DFT results

Within r2SCAN with HSE06 band edges, BP(001) covered by ZrNi₂Ga (remark: this method failed its lab check) is found to have a ΦBn of 1.14 eV and a ΦBp of 0.80 eV. Within r2SCAN+rVV10, Sn₂S₃(001) [Pnma] with a WC(101̄1) [P6̄m2] overlayer is found to have a shortest interatomic distance across the interface of 2.33 Å and an interface dipole of -1.02 eV. Na on AlGaAs2(001) was studied in r2SCAN, where its interfacial energy equals -0.59 J m-2. Within r2SCAN+rVV10, P3121 GeO2(10-10) on I41/amd TiO2(101) is found to have a work of separation W_sep of 1.86 J m-2, a shortest interatomic distance across the interface of 1.77 Å and an interface dipole of -0.24 eV. Within r2SCAN+rVV10, Fm-3m HgF2(100) on Fm-3m CaSe(100) is found to have a work of separation W_sep of 1.24 J m-2, a shortest interatomic distance across the interface of 2.16 Å and an interface dipole of 1.95 eV. AlP(110) [F4̄3m] with a SrZrO₃(100) [Pm3̄m] overlayer was studied in r2SCAN+rVV10, where its work of separation W_sep equals 1.24 J m-2, its shortest interatomic distance across the interface equals 1.74 Å and its interface dipole equals -1.91 eV. a GaAsP (P content 68.75%)/AlGaP (Al content 25%) heterostructure on a (001) Al₀.₂₅Ga₀.₇₅P substrate was studied in HSE06 + spin-orbit coupling, where its band offset CBM(Al₀.₂₅Ga₀.₇₅P) − CBM(GaAs₀.₃₁₂₅P₀.₆₈₇₅) equals -0.130 eV, its band offset VBM(GaAs₀.₃₁₂₅P₀.₆₈₇₅) − VBM(Al₀.₂₅Ga₀.₇₅P) equals 0.416 eV, its theoretical bandgap of GaAs₀.₃₁₂₅P₀.₆₈₇₅ equals 1.953 eV and its theoretical bandgap of Al₀.₂₅Ga₀.₇₅P equals 2.239 eV. InGaAs₂(001) covered by AuCu was studied in r2SCAN, where its interfacial energy equals 0.54 J m-2. an In₀.₄₃₇₅Ga₀.₅₆₂₅As₀.₈₇₅P₀.₁₂₅/GaAs heterostructure on a (001) GaAs substrate was studied in HSE06 + spin-orbit coupling, where its band offset CBM(GaAs) − CBM(In₀.₄₃₇₅Ga₀.₅₆₂₅As₀.₈₇₅P₀.₁₂₅) equals 0.277 eV, its band offset VBM(In₀.₄₃₇₅Ga₀.₅₆₂₅As₀.₈₇₅P₀.₁₂₅) − VBM(GaAs) equals 0.106 eV, its theoretical bandgap of In₀.₄₃₇₅Ga₀.₅₆₂₅As₀.₈₇₅P₀.₁₂₅ equals 0.922 eV and its theoretical bandgap of GaAs equals 1.304 eV. P-3m1 Ag2F(01-11) on Fm-3m ZrO2(111) was studied in r2SCAN+rVV10 with HSE06 band edges (remark: this method failed a lab check: a barrier's change between two metals on one substrate), where its ΦBn equals 2.16 eV and its ΦBp equals 2.83 eV. Within HSE06 + spin-orbit coupling, an In₀.₇₅Ga₀.₂₅As₀.₁₈₇₅P₀.₈₁₂₅/InGaP (In content 87.5%) heterostructure on a (001) InP substrate is found to have a band offset CBM(In₀.₈₇₅Ga₀.₁₂₅P) − CBM(In₀.₇₅Ga₀.₂₅As₀.₁₈₇₅P₀.₈₁₂₅) of 0.034 eV, a band offset VBM(In₀.₇₅Ga₀.₂₅As₀.₁₈₇₅P₀.₈₁₂₅) − VBM(In₀.₈₇₅Ga₀.₁₂₅P) of 0.119 eV, a theoretical bandgap of In₀.₇₅Ga₀.₂₅As₀.₁₈₇₅P₀.₈₁₂₅ of 1.193 eV and a theoretical bandgap of In₀.₈₇₅Ga₀.₁₂₅P of 1.345 eV. Li₂O(110) covered by K(110) was studied in r2SCAN+rVV10, where its metal–substrate distance equals 2.75 Å. an AlAs₀.₀₆₂₅P₀.₀₆₂₅Sb₀.₈₇₅/InAs heterostructure on a (001) GaSb substrate was studied in HSE06 + spin-orbit coupling, where its band offset CBM(InAs) − CBM(AlAs₀.₀₆₂₅P₀.₀₆₂₅Sb₀.₈₇₅) equals -1.320 eV, its band offset VBM(AlAs₀.₀₆₂₅P₀.₀₆₂₅Sb₀.₈₇₅) − VBM(InAs) equals 0.137 eV, its theoretical bandgap of AlAs₀.₀₆₂₅P₀.₀₆₂₅Sb₀.₈₇₅ equals 1.446 eV and its theoretical bandgap of InAs equals 0.263 eV. ZnO(0001) covered by Ti₃AlC₂ was studied in r2SCAN, where its interfacial energy equals -3.45 J m-2. Au on Ga2AsP(110) was studied in r2SCAN with HSE06 band edges (remark: this method failed a lab check: a barrier's change between two contacts on one III–V crystal; this method failed a lab check: a barrier's change between two nitrides or other such compounds on Si or Ge), where its ΦBn equals 1.30 eV and its ΦBp equals 0.51 eV. Within r2SCAN+rVV10, BaGeF₆(112̄0) [R3̄m] with a SrSn₂As₂(0001) [R3̄m] overlayer (remark: this method failed a lab check: work of separation) is found to have a work of separation W_sep of 0.20 J m-2. Within r2SCAN+rVV10, InSbS₃(001) [Pnma] with a MnPt(110) [P4/mmm] overlayer (remark: this method failed a lab check: work of separation) is found to have a work of separation W_sep of 1.60 J m-2. Within r2SCAN+rVV10 with HSE06 band edges, β-gallia-structured Al₂O₃(100) covered by Pt₃Sn(111) is found to have a ΦBn of 3.56 eV. single-layer WSSe (S side down) supported on Al(111) was studied in r2SCAN+rVV10 with HSE06 band edges (remark: this method failed a lab check: a barrier's change between two contacts, against spectra), where its ΦBn equals 0.422 eV and its ΦBp equals 1.508 eV. Within r2SCAN+rVV10, Ga₂O₃(0001) [R3̄c] with an AuZn(111) [Pm3̄m] overlayer (remark: this method failed a lab check: work of separation) is found to have a work of separation W_sep of 1.56 J m-2. Within r2SCAN+rVV10 with HSE06 band edges, the ZrO₂(210) [Pca2₁]/CuGaS₂(101) [I4̄2d] heterojunction is found to have a band offset VBM(ZrO₂) − VBM(CuGaS₂) of -3.30 eV and a band offset CBM(ZrO₂) − CBM(CuGaS₂) of 0.02 eV. the SnF₄(001) [I4/mmm]/BN(100) [F4̄3m] heterojunction was studied in r2SCAN+rVV10 with HSE06 band edges, where its band offset VBM(SnF₄) − VBM(BN) equals -4.34 eV and its band offset CBM(SnF₄) − CBM(BN) equals -4.59 eV. Within HSE06, GaP on Si(001) with C incorporated on Si sites at the interface (1.69×10¹⁴ per cm²) is found to have an interfacial segregation energy (Si bulk reference) of -0.38 eV and a band offset shift (GaP − Si) of 0.03 eV. Within r2SCAN+rVV10, CdSe(110) [F4̄3m] with a TiB₂(101̄1) [P6/mmm] overlayer is found to have a shortest interatomic distance across the interface of 2.06 Å and an interface dipole of 0.17 eV.